Calculated properties

We ran r2SCAN+rVV10 on the Pb(111)/4H-type SiC(10−10) interface (remark: this method failed its lab check) and found that its ideal work of separation is 1.81 J m⁻², its work of adhesion Wad (at most 2γ_metal) is 0.93 J m⁻² and its contact angle is 0 deg. As measured, Pb on SiC has a work of adhesion of 0.025 J/m² (ceramic, 603 K, liquid metal, reaction-bonded SiC, sessile drop contact angle).
When P63/mmc Ti3Al(10-10) on C2/m Al2O3(100) is calculated with r2SCAN+rVV10 with HSE06 band edges (remark: this method failed a lab check: a barrier's change between two metals on one substrate), the ΦBn is 1.97 eV and the ΦBp is 4.67 eV.
When a TiSi2/Si(111) Schottky contact, with interfacial Sb is calculated with r2SCAN, the specific interfacial energy is 1.36 J m⁻².
We ran r2SCAN+rVV10 on the Ga(010)/polar orthorhombic hafnia-type ZrO2(210) interface and found that its film–substrate separation is 1.85 Å.
When Ba3P14(011) grown on Cu2MgSiSe4(010) is calculated with r2SCAN+rVV10 with HSE06 band edges, the valence-band edge of Ba3P14 above that of Cu2MgSiSe4 is -0.01 eV and the conduction-band edge of Ba3P14 above that of Cu2MgSiSe4 is 0.31 eV.
When the amorphous ZrO2–crystalline Tc interface, with 2 interfacial O atoms per nm² is calculated with r2SCAN with HSE06 band edges (remark: a learned potential made the glass; doubtful), the ΦBp is 3.646 eV.
We ran r2SCAN on 4H-SiC(0001) covered by SiO2, with chlorine in an interstitial site at the interface (1.74×10¹⁴ atoms/cm²) (remark: a nearly equal site gives another shift; energies inside the oxide are probably several eV too high; an idealized interface; this method failed its lab check) and found that its interstitial impurity energy in bulk 4H-SiC relative to the main interface site is 5.77 eV, its relative energy of the interface interstitial (main interface site as zero) is 0.00 eV and its E(interstitial in SiO2 bulk) − E(main interface site) is -2.20 eV.
When the amorphous ZrO2–crystalline HfNbC2 interface, with 2 interfacial O atoms per nm² is calculated with r2SCAN (remark: a learned potential made the glass), the work function of the metal surface exposed by separating the interface is 5.440 eV and the unrelaxed interfacial separation energy per unit area is 4.037 J m⁻².